Calculated properties

DFT (PBE) run on Al2CuIr [P4/mmm], (110) slab, thickness t = 6.3 Å (remark: doubtful) finished: DOS within ~0.2 eV of EF = 0.412 states/eV per atom
DFT (PBE) run on C3NbTa2 [Immm], (001) slab, thickness t = 18.9 Å finished: DOS within ~0.2 eV of EF = 0.378 states/eV per atom
vdW-DF-C09 run on Cu3Au-type CdPt3 finished: DOS within ~0.2 eV of EF = 0.990 states/eV per atom
DFT-LDA run on fcc Cu, (311) slab, thickness t = 8.5 Å finished: DOS within ~0.2 eV of EF = 0.282 states/eV per atom
DFT (PBEsol) run on COW2 [P3m1], (11-20) slab, thickness t = 8.8 Å finished: DOS within ~0.2 eV of EF = 0.348 states/eV per atom
DFT (PBE) run on Co2Cu [I4/mmm], (110) surface, 3.6 Å film finished: DOS within ~0.2 eV of EF = 1.339 states/eV per atom, electron spin polarization in an energy window around EF = -77.34 %, maximum spin magnetic moment on a single atom = 1.819 Bohr magnetons
DFT (PBEsol) run on CNbTa [P3m1], (11-20) slab, thickness t = 9.3 Å finished: DOS within ~0.2 eV of EF = 0.589 states/eV per atom
r2SCAN meta-GGA run on Pb3Sn, (0001) film, about 11 Å thick, with Cu for the outermost Pb finished: DOS within ~0.2 eV of EF = 0.473 states/eV per atom
DFT (PBEsol) run on MoCoNiSi3 [R3m], (11-20) surface, 7.5 Å film finished: DOS within ~0.2 eV of EF = 0.638 states/eV per atom
DFT-LDA run on ordered Zr0.5Ti0.5Si [Pmn2_1], (100) slab, thickness t = 5.6 Å finished: DOS within ~0.2 eV of EF = 0.564 states/eV per atom
DFT (PBEsol) run on GaBi [P4/nmm], (001) surface, 14.1 Å film (remark: doubtful) finished: DOS within ~0.2 eV of EF = 0.296 states/eV per atom
DFT-LDA run on fcc Au, (110) slab, thickness t = 22.9 Å finished: DOS within ~0.2 eV of EF = 0.311 states/eV per atom